Computed values

| formula | symmetry | case | theory | unit-cell parameter a [Å] | c-axis length [Å] | average distance from the dopant site to its 6 nearest neighbors [Å] | ΔV_atom/V_atom [%] |
|---|---|---|---|---|---|---|---|
| Hf3N6TaZr2 | P3m1, no. 156 | oxygen-for-nitrogen substitution (O_N) (site 5 of 6), 1 out of 24 | DFT (r2SCAN) | 3.118 | 16.50 | 2.315 | 0.164 |